Computed values

Ba₂InGa₂Sb₄ (space group C2/m) was studied in r2SCAN+rVV10, where its N_5d(EF) of Ba in states/(eV·Ba atom) equals 0.13, its N_5s(EF) of In in states/(eV·In atom) equals 0.11, its N_5p(EF) of In in states/(eV·In atom) equals 0.089, its N_4s(EF) of Ga in states/(eV·Ga atom) equals 0.099, its N_4p(EF) of Ga in states/(eV·Ga atom) equals 0.17 and its N_5s(EF) of Sb in states/(eV·Sb atom) equals 0.020.